Simulation summary

## atomic Ni adsorbed on Ni-terminated δ-Ni2Si(100) (axes b < a < c) precovered with 8.6 SiCl per nm², cell cross-section 1.05 nm^2
RPBE//rev-vdW-DF2 results
remark: the same calculation in rev-vdW-DF2 missed its lab check on clean surfaces; the layer rearranges into a lower form than its reference
formation energy relative to Ni(s): -0.37 eV
change in adsorbate binding energy from the clean surface (positive = weakened, negative = strengthened): -0.30 eV

## F_i in a-InGaZnO4 (quench rate 270 K/ps), site where it relaxes to a fluoride ion in the -1 charge state, F coordinated to Ga (1.97 Å) and In (2.18 Å), Fermi level at the CBM, relative to ½F2
HSE06 results
remark: a learned potential made the glass; not checked against measurements; one site in one model
defect formation energy E^f[X^q] for q = -1: -3.29 eV

## Al(N(CH3)2)2/NiAl(100) (Al-terminated)
r2SCAN+rVV10//rev-vdW-DF2 results
remark: the same calculation in rev-vdW-DF2 missed its lab check
formation energy referenced to solid Al and gas-phase CH4, NH3 and H2: 1.15 eV

## near-interface Zn_Al in an a-Al2O3/a-InGaZnO4 stack, 0.0 Å into the amorphous InGaZnO4 from interface 1, at a site bonded to 5 O, Fermi level at the VBM of amorphous InGaZnO4, against hcp Zn and fcc Al
r²SCAN results
remark: one site in one model; not checked against measurements
E^f (q = +1): 5.28 eV
E^f (q = 0): 5.80 eV
E^f (q = -1): 6.42 eV

## V_N defect in the interface region of HfO2 on GaN(0001), 0.9 Å into the GaN from interface 2, the N face, (000-1), of GaN against HfO2, at a site bonded to 3 Ga + 1 Hf, Fermi level at the VBM of GaN, against N2 molecules
HISS results
remark: one site in one model; not checked against measurements
E^f (q = +1): 0.59 eV
E^f (q = 0): 3.93 eV
E^f (q = -1): 7.02 eV
E^f (q = -2): 11.34 eV
E^f (q = -3): 15.18 eV

## Si vacancy near the interface of Al2O3 on the (0001) face of 4H-SiC, 4.0 Å into the 4H-SiC from interface 2, the C face, (000-1), of 4H-SiC against Al2O3, at a site bonded to 4 C, Fermi level at the VBM of 4H-SiC, against Si
HISS results
remark: one site in one model; involves a charge that breaks a bond of the interface's own; a broken-symmetry spin state; not checked against measurements
E^f (q = -1): 9.23 eV

## H interstitial near the m-ZrO2(001)/a-SiO2 interface, a-SiO2 at 0.7 Å from interface 1, q = +1 with 1 bonded O, q = -1 with 1 bonded Si, Fermi level at E_V of monoclinic ZrO2, against gas-phase H2 molecules
HSE06 results
remark: one site in one model; its depth differs with its charge; not checked against measurements
E^f (q = +1): -3.99 eV

## Al substituting for Si near the interface of SiO2 on Si3N4, 1.1 Å into the amorphous SiO2 from interface 2, at a site bonded to 1 N + 3 O, Fermi level at the VBM of amorphous Si3N4, against fcc Al and Si
HSE06 results
remark: one site in one model; a hybrid's energy for a metal is a doubtful reference; not checked against measurements
E^f (q = 0): 1.54 eV
E^f (q = -1): 1.70 eV

## V_N defect in the interface region of Al2SiO5 on GaN(0001), 0.8 Å into the GaN from interface 2, the N face, (000-1), of GaN against Al2SiO5, at a site bonded to 3 Ga + 1 Si, Fermi level at the VBM of GaN, against N2 molecules
HISS results
remark: one site in one model; not checked against measurements
E^f (q = -1): 7.49 eV
E^f (q = -2): 12.15 eV

## H(ads) on Ir(111) with an existing CN coverage of 6.2 nm⁻², cell cross-section 1.61 nm^2
RPBE//rev-vdW-DF2 results
remark: the same calculation in rev-vdW-DF2 missed its lab check on clean surfaces; the search may have missed a lower arrangement of the layer
H2(g)-referenced formation energy: -0.24 eV

## adsorbed SiH2I on the silicon-terminated (110) surface of Mo3Si already bearing 3.0 CO per square nanometer, cell cross-section 1.35 nm^2
RPBE//rev-vdW-DF2 results
remark: the same calculation in rev-vdW-DF2 missed its lab check on clean surfaces; an adsorbed state may be short-lived
formation energy referenced to gas-phase SiH4, HI and H2: -1.34 eV

## near-interface Ti_Ga in an a-Al2O3/a-InGa3Zn2O8 stack, 0.4 Å into the amorphous InGa3Zn2O8 from interface 1, at a site bonded to 4 O, Fermi level at the VBM of amorphous InGa3Zn2O8, against hcp Ti and α-Ga
r²SCAN results
remark: one site in one model; not checked against measurements
E^f (q = +1): -5.36 eV